ωB97M-V//r2SCAN+rVV10 predicts that the reaction aniline → NHPh* + H* (by N-H scission, opening one of the surface's Si-O bonds) on amorphous SiO2 with 4.1 OH per nm² (1.45 nm² cell) (remark: r2SCAN+rVV10 missed its lab check on barriers; one patch of a glass that a learned potential made; the slab has a lower form) has an energy barrier with respect to the adsorbed state of 1.78 eV and an ETS relative to the separated reactants of 0.61 eV.
rev-vdW-DF2//r2SCAN+rVV10 gives the etch step H2O2(g) → H2O (near the surface, with no covalent bond to it) + O (on its neighbour Si and a further Si), with the surface's Si-Si parted (the first reaction of H2O2 near the Si-Si back bond of (*Ge)(*Si)(*SiH)SiH; Ge in place of one of the site's Si neighbours) on Si(100)-(2×1), with one H on each dimer atom (1.18 nm² cell) (remark: r2SCAN+rVV10 missed its lab check on barriers; another bond may react more easily) a reaction barrier with respect to the adsorbed reactant of 0.59 eV, a transition state energy with respect to the separated reactants of 0.33 eV, a backward reaction barrier of 4.97 eV and a highest overall barrier between any state and a later state on the energy profile of 0.59 eV.